According to r2SCAN with HSE06 band edges, an Ag antisite on the Dy site in Dy3AgGeS7 [No. 173] (in the growth regime where the defect forms most readily) (remark: further charges may be stable) has a formation energy in the -1 charge state with the Fermi level at the valence band maximum of 2.32 eV, a formation energy in the -2 charge state with the Fermi level at the valence band maximum of 3.29 eV and a formation energy in the -4 charge state with the Fermi level at the valence band maximum of 8.75 eV.
At the HSE06 hybrid DFT level, the (0 0 1) Ba2CuWO6 surface [No. 139] (outermost layer a half layer of Ba, subsurface O, from the bulk band edges) shows an ionization potential (IP) of 4.2 eV.